Calculated properties

formula; space group; system; theory; remark; result
Ag3 F1 S3 Te1; R3m, rhombohedral; -; r2SCAN; -; ΔHf -0.4 eV/atom
alpha-MoB2; P6/mmm; +1% uniaxial strain along [1-100], other dimensions held; PBEsol; -; "average DOS within approximately ±0.2 eV of the Fermi level 0.490 states/eV per atom; ⟨vF⟩ 6.484 10⁵ m/s; strain energy 1.558 meV per atom; uniaxial stress σ (positive in tension) 5.966 GPa"
Ni7 V1; I4/mmm, tetragonal; -; r2SCAN; -; average DOS within approximately ±0.2 eV of the Fermi level 1.205 states/eV per atom
Ba2 Mg1 O6 Rh1; Fm-3m, cubic; -; r2SCAN; not the ground state; "density ρ 6.316 g/cc; average nearest-neighbour interatomic distance 2.137 angstrom; unit cell dimension a 8.060 angstrom; average nearest-neighbor distance at the 12-coordinate Ba site 2.851 angstrom"
La1 Rb1 S2; R-3m, rhombohedral; -; PBEsol+D3; -; Debye temperature from elastic constants 256.8 K
Al2 Ga1 In1 P4; R3m, rhombohedral; -; AM05; -; conduction-band effective mass 0.36 mₑ
Br1 C1 Cl1 Y2; P1, triclinic; -; HSE06+D3; -; "unit cell dimension a 6.433 angstrom; unit-cell parameter b 6.434 angstrom; unit-cell edge length c 9.884 angstrom; density ρ 4.390 g/cc; average nearest-neighbour interatomic distance 2.634 angstrom"
Al1 Co1 Pt1 Ti1; I-4m2, tetragonal; -; SevenNet-0 (machine-learned potential); -; "polycrystalline shear modulus in the Voigt-Reuss-Hill approximation 46.48 GPa; VRH Young's modulus 128.5 GPa; stiffness matrix element C11 240.0 GPa; stiffness matrix element C12 132.5 GPa; stiffness matrix element C13 167.8 GPa; stiffness matrix element C33 216.7 GPa"
Al1 Cr3 Y2; R-3m, rhombohedral; -; r2SCAN; doubtful: a missing or small moment may come from starting with too little spin, or none; cell volume per atom 17 A^3/atom
Au1 Cu1 Hf2 Sc4; Pmmm, orthorhombic; -; BEEF-vdW; -; average DOS within approximately ±0.2 eV of the Fermi level 1.105 states/eV per atom
Co1 Ge1 Ni3 Pb1; P3m1, trigonal; -; MACE-MPA-0 (machine-learned potential); -; B0 89 GPa
Co1 Ga1 Ge1; Pnma, orthorhombic; -; r2SCAN; -; ΔHf -0.1 eV/atom
Cr1 Pt9 Ti2; P4/mmm, tetragonal; -3% biaxial strain parallel to (110); TM; -; "average DOS within approximately ±0.4 eV of the Fermi level 0.641 states/eV per atom; degree of spin polarisation around EF 42.54 %; maximum spin magnetic moment on a single atom 3.078 μB"
Ag1 Co2 Cu4 Mg1; Pmm2, orthorhombic; -; MACE-MPA-0 (machine-learned potential); -; cell volume per atom 13 A^3/atom
Pb2ScTaO6; Pmm2; on the lattice of Pb2FeTaO6; HSEsol; -; calculated Eg (direct) 3.663 eV
Pb7 Se8 Sn1; Fm-3m, cubic; biaxially strained by +1% in the (001) plane, cell otherwise fixed; HSE06; -; calculated Eg 0.4 eV
GeS2; I-42d; +2% biaxial strain in the (100) plane, other dimensions held; HSE06; doubtful; conduction-band effective mass 0.52 mₑ
H4 K2 Ni1; I4/mmm, tetragonal; -; PBEsol; -; conduction-band effective mass 0.97 mₑ
Ga1 Hf4 Mo1; P4/mcc, tetragonal; -; r2SCAN; -; "density ρ 12.21 g/cc; average nearest-neighbour interatomic distance 2.784 angstrom; unit cell dimension a 6.718 angstrom; unit-cell edge length c 5.303 angstrom; average nearest-neighbor distance at the 10-coordinate Mo site 2.811 angstrom"
Au3 Sc5; P4/mmm, tetragonal; -; PBEsol; without LO-TO splitting; top zone-centre optical mode 231 cm^-1
Ge1 Mn2 Ni1; P4/mmm, tetragonal; -; PBEsol+SOC; -; magnetization M 1.2 μ_B/atom
Ni1 Pt1 Si2; Pm, monoclinic; -; r2SCAN; -; cell volume per atom 14 A^3/atom
Ba1 Ni1 P4 Pd1; I-4m2, tetragonal; -; PBEsol+DMFT; -; calculated Eg 0.0 eV
Ag1 Ga1 Zr1; P63/mmc, hexagonal; -; optB88-vdW; -; average DOS within approximately ±0.2 eV of the Fermi level 0.771 states/eV per atom